Simulation summary

A substitutional Se dopant (Se_Si) in diamond cubic Si (Fd-3m) (charge +1, spin 1/2, about Td symmetry, nucleus: Si with 4 Si at 2.36 Å, 5.83 Å from the atom with the most spin, mean of 12 alike) was studied in DFT-HSE06 (remark: the isotropic part lacks core polarization), where its ²⁹Si A-tensor principal component of least magnitude equals -12.6 MHz, its intermediate-magnitude principal value of the ²⁹Si hyperfine tensor equals -12.6 MHz and its largest-magnitude principal value of the ²⁹Si hyperfine tensor equals -13.8 MHz.

A vacancy on the Si sublattice neighboring a C antisite on the Si site (V_Si–C_Si) in 4H-CSi (4H polytype, charge -2, spin 1, on the hexagonal site of Si and the quasi-cubic site of Si, about C1 symmetry, nucleus: Si with 4 C at 1.82 to 1.91 Å, 3.78 Å from the atom with the most spin) was studied in DFT-HSE06 (remark: the isotropic part lacks core polarization), where its ²⁹Si A-tensor principal component of least magnitude equals 14.2 MHz, its intermediate-magnitude principal value of the ²⁹Si hyperfine tensor equals 14.9 MHz and its largest-magnitude principal value of the ²⁹Si hyperfine tensor equals 15.6 MHz.

P on Si's site next to a vacancy of N in beta-Si3N4 (P63/m) (charge -1, spin 1/2, on the N site with 3 Si at a mean 1.74 Å, about C1 symmetry, nucleus: Si with 4 N at 1.72 to 1.74 Å, 5.4 Å from the atom with the most spin) was studied in DFT-HSE06 (remark: this charge is never the stable one; the isotropic part lacks core polarization), where its ²⁹Si A-tensor principal component of least magnitude equals -28.8 MHz, its intermediate-magnitude principal value of the ²⁹Si hyperfine tensor equals -28.9 MHz and its largest-magnitude principal value of the ²⁹Si hyperfine tensor equals -33.7 MHz.

Within DFT-HSE06, the H interstitial neighboring a vacancy on the Si sublattice (Hᵢ–V_Si) in zinc-blende Si₀.₅Ge₀.₅ (an ordered alloy, charge -2, spin 1/2, about Cs symmetry, nucleus: Si with 4 Ge at 2.40 Å, 6.19 Å from the atom with the most spin, mean of 2 alike) (remark: the isotropic part lacks core polarization) is found to have a ²⁹Si A-tensor principal component of least magnitude of -5.69 MHz, an intermediate-magnitude principal value of the ²⁹Si hyperfine tensor of -5.98 MHz and a largest-magnitude principal value of the ²⁹Si hyperfine tensor of -8.76 MHz.